DFT results

compound & space group & case & method & remark & result \\
\hline
AlGaTe3 & Cc & +2% biaxial strain in the (100) plane & r2SCAN & - & atomic volume 33.6 Å³ per atom \\
Cd3Hg2S4Te & Imm2 & -3% biaxial strain in the (100) plane & Stillinger-Weber (force field) & - & atomic volume 25.6 Å³ per atom \\
Ga$_{2}$SiTe & I-42d & - & r2SCAN & - & lowest zone-center optical phonon frequency (negative if imaginary) 65.03 cm^-1; direction-averaged lattice contribution to the thermal conductivity at 300 K 11.91 W/mK; κ$_{lat}$ ⊥ c at 300 K 11.92 W/mK \\
ZrRuCu$_{2}$ & P4/mmm & - & PBEsol & - & K$_{0}$ 181 GPa \\
CdPt2In & Pmm2 & - & HSE06 & - & lowest zone-center optical phonon frequency (negative if imaginary) 25.71 cm^-1 \\
SrMgAu$_{2}$Ge$_{2}$ & P-3m1 & - & PET-OMAD-S (machine-learned potential) & - & E$_{f}$ -0.56 eV/atom \\
SrSnV2O8 & P-3m1 & - & LDA+U & doubtful & directionally averaged hole effective mass (harmonic mean) 1.937 m_e \\
WTaSi$_{2}$ & P-6m2 & - & PET-OMAD-S (machine-learned potential) & - & atomic volume 15.1 Å³ per atom \\
Rh5Cd & P4/mmm & +2.4% uniaxial strain along [110] & r2SCAN & - & lowest zone-center optical phonon frequency (negative if imaginary) 77.51 cm^-1 \\
LuTaS4 & C2/c & +1.5% uniaxial strain along [001] & PBEsol & without LO-TO splitting & maximum zone-center phonon frequency (no LO-TO splitting) 430 cm^-1 \\
MgSnCl$_{6}$ & R-3 & - & HSE06 & - & calculated minimum vertical band gap 3.674 eV; directionally averaged hole effective mass (harmonic mean) 1.070 m_e \\
KNa$_{4}$CuO$_{2}$Se & P4/mmm & - & mBEEF & - & calculated minimum vertical band gap 2.271 eV \\